At the rev-vdW-DF2 level, the neutral Ge vacancy (VGe) (site 1 of 7) in ordered Sn0.5Ge0.5 (#160) (supercell size: 42 atoms, chemical potential limit: Sn-rich) (remark: doubtful: it includes the strain energy of another functional's geometry) shows an energy of formation of 1.22 eV.
According to r2SCAN, the neutral Ge vacancy (VGe) in Fe6BGe2 (#189) (27-atom supercell, referenced to the pure elements) (remark: doubtful: it includes the strain energy of another functional's geometry) has an energy of formation of 1.35 eV.
At the PET-OMat-S (machine-learned potential) level, a neutral Mo-on-V antisite in VMo3Ga2C2 (P3m1) (32-atom cell, from the pure elements) shows an energy of formation of 0.85 eV.
At the PBEsol level, the neutral Ru vacancy (VRu) (8-fold site) in Ru3Ir2Cu2Al3 (#2) (30-atom supercell, referenced to the pure elements) shows an energy of formation of 0.86 eV.